Simulation summary

[PET-OMat-S (machine-learned potential)] tetragonal Al3Au4 (I4/mmm): shear modulus (Hill average) = 26.58 GPa, Young's modulus (Hill average) = 73.76 GPa, Poisson's ratio (Hill average) = 0.388
[PET-OMat-S (machine-learned potential)] orthorhombic Al3Ti2Zn (Cmmm): shear modulus (Hill average) = 75.20 GPa, Young's modulus (Hill average) = 180.8 GPa, Poisson's ratio (Hill average) = 0.202, longitudinal speed of sound in a polycrystal = 6.865 km/s, transverse speed of sound in a polycrystal = 4.195 km/s, elastic Debye temperature = 551.0 K
[PET-OMAD-S (machine-learned potential)] orthorhombic Mg3S2Se (Immm): shear modulus (Hill average) = 48.53 GPa, Young's modulus (Hill average) = 119.6 GPa, Poisson's ratio (Hill average) = 0.232, longitudinal speed of sound in a polycrystal = 6.534 km/s, transverse speed of sound in a polycrystal = 3.858 km/s, elastic Debye temperature = 482.6 K
[PBEsol] trigonal CaCl6LaNa (P3): shear modulus (Hill average) = 19.07 GPa, Young's modulus (Hill average) = 49.72 GPa, elastic constant C11 = 63.67 GPa, elastic constant C12 = 26.83 GPa, elastic constant C13 = 34.37 GPa
[PET-OMat-S (machine-learned potential)] tetragonal BeCdTe4Zn2 (P-4m2): shear modulus (Hill average) = 21.78 GPa, Young's modulus (Hill average) = 55.95 GPa, elastic constant C11 = 76.15 GPa, elastic constant C12 = 18.65 GPa, elastic constant C13 = 33.72 GPa, elastic constant C33 = 64.85 GPa
[PET-MAD-S 1.6 (machine-learned potential)] trigonal Al2AsInP2 (P3m1): shear modulus (Hill average) = 37.05 GPa, Young's modulus (Hill average) = 94.55 GPa, elastic constant C11 = 124.3 GPa, elastic constant C12 = 45.03 GPa, elastic constant C13 = 38.03 GPa, elastic constant C33 = 142.8 GPa
[PET-MAD-S 1.6 (machine-learned potential)] Cs2TeICl5 (I4mm): shear modulus (Hill average) = 5.95 GPa, Young's modulus (Hill average) = 15.13 GPa, highest zone-centre vibration of the computed cell = 266.0 cm⁻¹, Poisson's ratio (Hill average) = 0.271, longitudinal speed of sound in a polycrystal = 2.284 km/s, transverse speed of sound in a polycrystal = 1.280 km/s
[PET-OMAD-S (machine-learned potential)] rhombohedral AlGa6P3Sb4 (R3m): shear modulus (Hill average) = 30.02 GPa, Young's modulus (Hill average) = 76.95 GPa, elastic constant C11 = 100.9 GPa, elastic constant C12 = 37.30 GPa, elastic constant C13 = 33.70 GPa, elastic constant C33 = 118.6 GPa
[Stillinger-Weber (force field)] Cd3Zn3S4Se2 (P3m1): shear modulus (Hill average) = 36.73 GPa, Young's modulus (Hill average) = 93.72 GPa, elastic constant C11 = 123.2 GPa, elastic constant C12 = 44.63 GPa, elastic constant C13 = 41.51 GPa, elastic constant C33 = 125.1 GPa
[MACE-MPA-0 (machine-learned potential)] hexagonal Cu6InSn (P-6m2): shear modulus (Hill average) = 34.39 GPa, Young's modulus (Hill average) = 93.06 GPa, elastic constant C11 = 141.0 GPa, elastic constant C12 = 84.32 GPa, elastic constant C13 = 82.89 GPa, elastic constant C33 = 172.2 GPa
[PET-OMAD-S (machine-learned potential)] CSi9 (Imm2): shear modulus (Hill average) = 59.70 GPa, Young's modulus (Hill average) = 149.2 GPa, Poisson's ratio (Hill average) = 0.250, Vickers hardness (empirical estimate) = 9.015 GPa, longitudinal speed of sound in a polycrystal = 8.473 km/s, transverse speed of sound in a polycrystal = 4.895 km/s
[MACE-MPA-0 (machine-learned potential)] orthorhombic ordered SrTe0.25Se0.75 (Pmmm): shear modulus (Hill average) = 25.40 GPa, Young's modulus (Hill average) = 62.30 GPa, Poisson's ratio (Hill average) = 0.227, longitudinal speed of sound in a polycrystal = 3.991 km/s, transverse speed of sound in a polycrystal = 2.373 km/s, elastic Debye temperature = 244.1 K
[PET-MAD-S 1.6 (machine-learned potential)] monoclinic Al6As5Sb (Cm): shear modulus (Hill average) = 33.97 GPa, Young's modulus (Hill average) = 86.50 GPa, Poisson's ratio (Hill average) = 0.273, Vickers hardness (empirical estimate) = 5.129 GPa, longitudinal speed of sound in a polycrystal = 5.432 km/s, transverse speed of sound in a polycrystal = 3.034 km/s
[PBEsol] orthorhombic La2OTe2 (Ibam): shear modulus (Hill average) = 23.59 GPa, Young's modulus (Hill average) = 62.96 GPa, Poisson's ratio (Hill average) = 0.335, longitudinal speed of sound in a polycrystal = 3.763 km/s, transverse speed of sound in a polycrystal = 1.876 km/s, elastic Debye temperature = 208.4 K
[PET-OMAD-S (machine-learned potential)] tetragonal ordered HgSe0.25Te0.75 (I-42m): shear modulus (Hill average) = 11.92 GPa, Young's modulus (Hill average) = 32.69 GPa, elastic constant C11 = 50.85 GPa, elastic constant C12 = 38.56 GPa, elastic constant C13 = 38.35 GPa, elastic constant C33 = 49.98 GPa
[r2SCAN] monoclinic CsI6In2Rb (Cm): shear modulus (Hill average) = 1.73 GPa, Young's modulus (Hill average) = 4.54 GPa, Poisson's ratio (Hill average) = 0.309, longitudinal speed of sound in a polycrystal = 1.305 km/s, transverse speed of sound in a polycrystal = 0.686 km/s
[SevenNet-l3i5 (machine-learned potential)] orthorhombic TaTiW2 (Pmmm): shear modulus (Hill average) = 47.70 GPa, Young's modulus (Hill average) = 133.2 GPa, Poisson's ratio (Hill average) = 0.397, longitudinal speed of sound in a polycrystal = 4.331 km/s, transverse speed of sound in a polycrystal = 1.791 km/s, elastic Debye temperature = 236.3 K
[PBEsol] Cd2Hg2STe3 (Pmm2): shear modulus (Hill average) = 13.81 GPa, Young's modulus (Hill average) = 37.60 GPa, Poisson's ratio (Hill average) = 0.361, longitudinal speed of sound in a polycrystal = 3.061 km/s, transverse speed of sound in a polycrystal = 1.426 km/s, elastic Debye temperature = 150.9 K
[PET-MAD-S 1.6 (machine-learned potential)] tetragonal AgAu6Pd (I4/mmm): shear modulus (Hill average) = 24.48 GPa, Young's modulus (Hill average) = 68.62 GPa, elastic constant C11 = 137.3 GPa, elastic constant C12 = 105.2 GPa, elastic constant C13 = 105.8 GPa, elastic constant C33 = 138.7 GPa
[PET-OMat-S (machine-learned potential)] tetragonal Ag2AuIn (P4/mmm): shear modulus (Hill average) = 16.09 GPa, Young's modulus (Hill average) = 45.41 GPa, elastic constant C11 = 97.82 GPa, elastic constant C12 = 89.82 GPa, elastic constant C13 = 72.38 GPa, elastic constant C33 = 101.7 GPa
[PBEsol] rhombohedral ordered HgS0.8Te0.2 (R3m): shear modulus (Hill average) = 14.30 GPa, Young's modulus (Hill average) = 39.45 GPa, elastic constant C11 = 75.41 GPa, elastic constant C12 = 47.70 GPa, elastic constant C13 = 39.24 GPa, elastic constant C33 = 87.40 GPa
[PBEsol] orthorhombic In2RhY (Cmcm): shear modulus (Hill average) = 31.80 GPa, Young's modulus (Hill average) = 86.20 GPa, Poisson's ratio (Hill average) = 0.355, longitudinal speed of sound in a polycrystal = 4.134 km/s, transverse speed of sound in a polycrystal = 1.958 km/s, elastic Debye temperature = 237.4 K
[MACE-MPA-0+D3(BJ) (machine-learned potential)] rhombohedral BiLiO6Sc2 (R3): shear modulus (Hill average) = 55.52 GPa, Young's modulus (Hill average) = 143.4 GPa, elastic constant C11 = 202.4 GPa, elastic constant C12 = 92.58 GPa, elastic constant C13 = 65.38 GPa, elastic constant C33 = 186.7 GPa
[MACE-MPA-0 (machine-learned potential)] trigonal AlAs2Y (P3m1) (remark: doubtful: the cell is unstable against strain in DFT): shear modulus (Hill average) = 10.70 GPa, Young's modulus (Hill average) = 30.09 GPa, elastic constant C11 = 71.64 GPa, elastic constant C12 = 31.90 GPa, elastic constant C13 = 45.12 GPa, elastic constant C33 = 108.8 GPa